Simulation summary

1. TiSn6O8 (space group I-4): r2SCAN+rVV10 total magnetic moment per atom 0.00 μ_B/atom
2. Mn2FeRh4Sn (space group No. 59): DFT-r2SCAN total magnetic moment per atom 1.75 μ_B/atom
3. Sb2Te2S (space group No. 166): r2SCAN+rVV10 total magnetic moment per atom 0.00 μ_B/atom
4. Ir10Cu2Au18Be10Al5 (space group No. 87): DFT-r2SCAN total magnetic moment per atom 0.00 μ_B/atom
5. MgIn2Al6As8Te (space group No. 36): DFT-r2SCAN total magnetic moment per atom 0.00 μ_B/atom
6. Ca2InGaO5 (space group No. 46): DFT-r2SCAN total magnetic moment per atom 0.00 μ_B/atom
7. Pb15Zr16O45(TeO3) (space group No. 1): DFT-r2SCAN total magnetic moment per atom 0.00 μ_B/atom
8. Na2Sr3YCuZn4Si5 (space group R3m): r2SCAN+rVV10 total magnetic moment per atom 0.00 μ_B/atom